DFT results

[hybrid DFT (HSE06)] PtNiCuAl3 in Amm2: formation energy from the elements = -0.6 eV atom⁻¹
[SevenNet-l3i5 (machine-learned potential)] Pb₂HgS₃ in C2/m, #12: bulk elastic modulus = 34 GPa
[GW (G0W0@r²SCAN)] Ca₂ZnO₃ in Pnma, #62: calculated band gap = 4.9 eV
[DFT (r2SCAN)] Cd₃Sn₃Bi₂AsSb₃ in Cm, #8: V/N = 35 Å^3/atom